[hybrid DFT (HSE06)] Li2Cr2O7 (C2/c): calculated Eg = 3.81 eV
[revTPSS] Ca₂PdSi (P2₁/m): calculated Eg = 0.00 eV
[hybrid DFT (HSE06)] AgZn₂AlS₄ (I4̄2m): calculated Eg = 3.09 eV
[DFT (r2SCAN)] HfTi3C4 (Pm-3m): calculated Eg = 0.00 eV